gaseous SnCl(OiPr), name: chloro(isopropoxo)tin | ωB97M-V//ωB97X-D3(BJ) (remark: not checked against measurements) | IP_ad: 9.07 eV
reaction Ru(EtCp)(dmpd)* → Ru(CH3C(CH)CHC(CH2)CH3)(EtCp)* + H* on Ru(0001), dmpd: 2,4-dimethylpentadienyl | RPBE//rev-vdW-DF2 (remark: an adsorbed state has a lower form, perhaps behind a barrier; the reactant is unbound in this method, so this means little) | E_a from the adsorbed reactant: 1.07 eV
α-Al2O3 (R-3c), Sn on Al's site | r²SCAN with HSE06 band edges (remark: the host's gap may be too narrow; this method missed its lab check) | (+/-) CTL above the VBM: 5.90 eV | (+/-) CTL below the CBM: 2.21 eV
a-InGaZnO4 obtained at a quenching rate of 3 K ps⁻¹, O atom (bonded to 1 In, 1 Ga and 2 Zn; to 1 Ga and 2 Zn without the defect; 3.94 Å from the defect) at an O vacancy (charge 0; the missing O was bonded to 3 Ga; nearest metals Ga at 1.7 Å, Ga at 1.9 Å, Ga at 2.4 Å, Ga at 2.8 Å and Zn at 3.3 Å) | LAK on r²SCAN geometries (remark: such values missed their lab check; a learned potential made the glass; the sign means little, as η is near 1) | oxygen-17 quadrupolar coupling C_Q: 1.98 MHz
absorbed moisture (a single H2O, molecular or as two -OH groups) in amorphous indium-gallium-zinc oxide with a metal atom ratio of 10:1:1, charge 0, as two hydroxyls, with O bonded to In at 2.12 Å, In at 2.14 Å, and O bonded to In at 2.12 Å, In at 2.18 Å | r²SCAN (remark: a learned potential made the glass) | highest harmonic vibrational frequency of the defect atoms (host fixed): 3504 1/cm | mean Bader charge on those oxygen atoms: -1.27 e
reaction Ti(C2H5)CpCl2* + H* → TiCpCl2* + C2H6* on Al-terminated Al3Ti(110) | harmonic transition-state theory on r²SCAN+rVV10//rev-vdW-DF2 (remark: the same calculation in rev-vdW-DF2 missed its lab check on barriers; may include the slab's own magnetism; the barrier may be far too high, as the path may not begin at the reactant's lowest pose; the path may not begin at the reactant's pose) | log10 of the reverse rate constant in s⁻¹ at 300 °C, per site at unit coverages: -9.2
polar orthorhombic (Pca21) HfO2 with Ti on 12.5% of the cation sites, (111) layer strained biaxially by -2%, random alloy modelled by a single Hf28Ti4O64 SQS, no domain walls, long axis as 1 and polarization direction as 3, fluorite taken as the nonpolar reference | r²SCAN (remark: not checked against measurements) | piezoelectric charge constant d33,f of a clamped film, perpendicular to the film plane: -3.14 pm/V
the reaction TiCp(NH)Cl2* → TiCpCl2* + NH* on N/Ti-terminated TiN(100) | RPBE//rev-vdW-DF2 (remark: a lower path, on which other bonds change too, may exist; a much lower path may exist) | E_a from the adsorbed reactant: 2.66 eV
O-adsorbed Ge(100) (θ = 12.5 O/nm², clean starting surface: p(2×2), buckled dimers), removal of one surface atom as Ge(g), surface area of 1.28 nm² per cell | r²SCAN+rVV10 (remark: not checked against measurements; a rebuilt layer, which a real surface needn't reach; an upper bound) | lowest removal energy found among the sites, with any ligands supplied by the surface: 5.34 eV
antipolar orthorhombic (Pbca) ZrO2 with Y on 12.5% of the cation sites and compensating vacancies on 3.12% of the O sites, with the dopants filling adjacent cation planes in turn, normal to the polar phase's c axis, Zr28Y4O62 supercell, zero stress | r²SCAN+rVV10 | effective coordination number of Y: 6.7 | average length of bonds to Y: 2.290 Å | effective coordination number of Zr: 6.6 | average length of bonds to Zr: 2.144 Å | effective coordination number of O: 3.4 | average length of bonds to O: 2.156 Å
wz-Ga0.75Sc0.25N containing compensating V_cation (2.08% of cation sites) and V_N (2.08% of N sites), cell and ions relaxed to zero stress, one Ga35Sc12N47 SQS cell, single ferroelectric domain | r²SCAN (remark: not checked against measurements) | piezoelectric modulus e33: 1.32 C m⁻² | piezoelectric modulus e31: -0.36 C m⁻² | piezoelectric modulus e15: -0.23 C m⁻² | effective piezoelectric stress coefficient e31,f of a clamped film: -0.89 C m⁻²
gas-phase dissociative ionization e⁻ + ZnMe(OiPr) → Zn(OiPr) + CH3⁺ + 2 e⁻ | CCSD(T)//ωB97X-D3(BJ) (remark: not checked against measurements) | reaction threshold energy from thermochemistry at 0 K: 13.09 eV
Cl⁻ coordination to aqueous [CoCl4(H2O)2]⁻ that releases H2O and forms [CoCl5(H2O)]²⁻ | ωB97M-V/C-PCM//B3LYP-D4 with no outer waters (remark: the same calculation in ωB97M-V/SMD missed its lab check; a closed shell was kept, though an open one is lower; a structure keeps a stray imaginary mode; a species may have a lower form) | decadic logarithm of the complexation constant at 25 °C: -1.4
isolated neutral K–Zn diatomic system, collision: head-on, energy: CM frame, electronic state: lowest found | scalar-relativistic LDA (remark: not checked against measurements) | distance of closest approach at 1000 eV: 0.512 Å | distance of closest approach at 3000 eV: 0.3421 Å
the first intermediate in the aqueous cleavage of the Ga-O bond of Ga(OH)2(H2O)-OGa(OH)2(H2O) (a cluster model of Ga2O3) by two HF, 3 further explicit waters, etchant at 1 mol/L, its parts already together, a path on which the metal first binds the new group; at this point: with the bond whole and a new group other than water on the metal | B3LYP-D4/C-PCM | Ga–O(leaving group) distance: 1.895 Å | interatomic distance between Ga and F in the new bond: 1.826 Å | angle subtended at the central atom by the added group and the leaving group: 122 °
α-cristobalite SiO2(101) with 4.9 single silanols per nm², reaction O-H* + Mo(NtBu)2(NMe2)2 → O-Mo(NtBu)(NHtBu)(NMe2)2* (addition across a double bond), 1.63 nm² cell | r²SCAN+rVV10 | interatomic distance of the newly created H-N bond in the reaction product: 1.02 Å | interatomic distance of the newly created Mo-O bond in the reaction product: 2.08 Å
amorphous In-Ga-Zn oxide (In:Ga:Zn = 4:1:1), In atom (neighbours O at 2.13, 2.17, 2.21, 2.22, 2.23 and 2.25 Å; nearest metal Zn at 3.07 Å; 2.38 Å from the defect) at interstitial H (charge +1; as a hydroxyl; nearest metals In at 2.4 Å, In at 2.6 Å, In at 2.7 Å, Zn at 2.7 Å and In at 3.1 Å) | r²SCAN (remark: not checked against measurements; a learned potential made the glass; without the cell's charged background, about 0.2 eV higher per unit of positive charge; with the core hole its sign may differ) | initial-state indium 1s core-electron binding energy minus its mean value in the film without defects: 0.32 eV | initial-state In 1s core-level binding energy shift relative to the same atom in the defect-free structure: 0.39 eV
RuAl(100) slab with one Cl atom substituted at the Ru site 1.3 Å below its Al-terminated surface | RPBE on rescaled rev-vdW-DF2 geometries (remark: the same calculation in rev-vdW-DF2 missed its lab check on pure metals; metastable, as the impurity lies over 1 eV lower away from the site) | incorporation energy of Cl in place of Ru (Cl supplied by gaseous HCl minus ½ H2, displaced atom going to crystalline Ru): 4.40 eV | energy change on moving the impurity to this site from an equivalent site 4.3 Å below the surface: 0.51 eV
gas-phase dissociative ionization e⁻ + AlMe(OH2) → AlMe + H2O⁺ + 2 e⁻ | ωB97M-V//ωB97X-D3(BJ) (remark: not checked against measurements) | reaction threshold energy from thermochemistry at 0 K: 12.76 eV
amorphous In-Ga-O with In:Ga = 3:1, In atom (bonded to 5 O; 3.42 Å from the defect) at an O vacancy holding one H (charge +1; as H on metal; the missing O was bonded to 4 In; nearest metals In at 2.0 Å, In at 2.4 Å, In at 2.5 Å, In at 2.6 Å and In at 3.2 Å) | HSE06 on r²SCAN geometries (remark: such values missed their lab check, which had only other elements; a learned potential made the glass) | indium-115 quadrupolar coupling C_Q: 293 MHz
reaction HF + SiCl2(OH)2 → HCl + SiFCl(OH)2 in aqueous solution, in pure water, 1 M undissociated molecules, continuum solvation only | DLPNO-CCSD(T)/CBS//B3LYP-D4 plus ωB97M-V/SMD solvation (remark: checked against only a few measurements; the continuum hydrates HF too weakly) | free-energy change ΔG from reactants to products at 25 °C: -45.1 kJ/mol
In-Ga-Zn oxide (amorphous, 1:2:1 metal atomic ratio), O atom (neighbours Ga at 1.83 Å (which has 3 O), Zn at 1.99 Å (4 O), In at 2.12 Å (5 O); 2.9 Å from the defect) at an O vacancy holding one H (charge 0; as H on metal; the missing O was bonded to 1 In, 2 Ga and 1 Zn; nearest metals Ga at 1.7 Å, In at 1.8 Å, Ga at 2.1 Å, Zn at 2.6 Å and Zn at 3.6 Å) | HSE06 on r²SCAN geometries (remark: a learned potential made the glass; this form is never the stable one in HSE06) | s-orbital spin population in the atom's PAW sphere: 0.004 electrons | α minus β p-electron population in the atom's PAW sphere: 0.053 electrons
amorphous Ga-Zn-O with Ga:Zn = 1:5, Zn atom (bonded to 4 O; 3.85 Å from the defect) at an O vacancy (charge 0; the missing O was bonded to 1 Ga and 2 Zn; nearest metals Ga at 1.6 Å, Zn at 1.6 Å, Zn at 1.7 Å, Zn at 3.2 Å and Ga at 3.3 Å) | r²SCAN (remark: such values missed their lab check; a learned potential made the glass) | ⁶⁷Zn C_Q: -17.5 MHz | quadrupole asymmetry parameter η: 0.33
gas-phase dissociation Mo(dmae)2⁺ → Mo(dmae) + dmae⁺ (rearranged), dmae: 2-dimethylaminoethoxo | ωB97M-V//ωB97X-D3(BJ) (remark: not checked against measurements) | dissociation energy D_0: 5.25 eV
asymmetric 33.6° grain boundary (-2 -13 5)/(-3 -3 2) (Σ33) in bcc Mo | RPBE (remark: not checked against measurements) | interfacial energy of the grain boundary: 1.85 J/m²
clean Cu(111), surface Cu atom (bonded to 9 Cu, and to Cl of the adsorbate; level with the adsorbate-free surface's top heavy atom; one of 10 alike) beside reacted SnCl4 (split into Cl2Sn (on Cu) and 2 × Cl (on Cu)), areal coverage of 1.14 per square nanometer | PBEsol ΔSCF on r²SCAN+rVV10 geometries (remark: its lab check passed, but had no case like this; other products may be lower) | Cu 2p3/2 XPS peak position on a Fermi-referenced binding-energy scale calibrated with one measured line: 932.62 eV | Cu 2p3/2 binding energy shift relative to the substrate peak: -0.19 eV
the gas-phase abstraction PtF6 + CH3 → PtF5 + CH3F | ωB97X-D3(BJ) | Hirshfeld charge q(Pt) in the first product: 1.01 e | d(C–F) of the new bond in the second product: 1.39 Å | Mayer bond order between the newly bonded C and F atoms in the second product: 0.86 | Hirshfeld charge on C in the second product: -0.01 e
amorphous carbon-doped silicon oxide (SiCOH) with a methyl/Si molar ratio of one third (represented by Si30C10O55H30), one Xe atom, solute at rest in its lowest-energy site in one amorphous cell, centred 2.55 Å from the nearest atom of the solute-free host, minimum solute–host separation r(Xe–H) = 3.04 Å | r²SCAN+rVV10 (remark: the glass is a bond-switching model) | QTAIM charge of Xe: 0.03 e | maximum host-atom displacement: 1.84 Å | strain energy E_strain of the host glass: 0.03 eV
HfSiO4 (amorphous), one H2O molecule, deepest energy well in a single cell, centered 2.44 Å from the closest atom of the undisturbed matrix, with a closest contact of 1.57 Å between H and O | r²SCAN+rVV10 (remark: not checked against measurements; a learned potential made the glass; bonds of the glass change; for the intact gas, which may also react with the glass) | solution energy (relative to the free gas, negative if bound): -1.37 eV | ZPE correction to E_sol: 0.11 eV
rhombohedral germanium telluride, ruthenium interstitial (Ru_i) | HSE (remark: a lower state may be missing; spin-orbit coupling matters here, and is left out; less sure for a partly filled d or f shell; a charge may not be stable; this method missed its lab check) | (+/0) CTL above the VBM: 0.02 eV | (+/0) CTL below the CBM: 0.71 eV | (0/-) CTL above the VBM: 0.44 eV | (0/-) CTL below the CBM: 0.29 eV | (-/2-) CTL above the VBM: 0.55 eV | (-/2-) CTL below the CBM: 0.18 eV
180° domain wall on the (11-20) plane in wurtzite Al0.583Mg0.208Hf0.208N, armchair domain wall, single random-alloy snapshot (240 sites) | PBEsol on r²SCAN+rVV10 geometries (remark: not checked against measurements) | DW energy: 218 mJ/m² | mean barrier for sideways motion of the flat domain wall by one step: 147 mJ/m²
Al(Me-amd)(CH3)2* dissociation into Al(Me-amd)(CH3)* and CH3* on Al/Co-terminated CoAl(110), Me-amd: N,N'-dimethylacetamidinate | harmonic transition-state theory on r²SCAN+rVV10//rev-vdW-DF2 (remark: the same calculation in rev-vdW-DF2 missed its lab check on barriers; the slab's lower magnetic state isn't used) | log10 of the reverse rate constant in s⁻¹ at 300 °C, per site at unit coverages: 6.6 | log10 of the reactive uptake coefficient per gas-surface collision at T = 300 °C: 0.0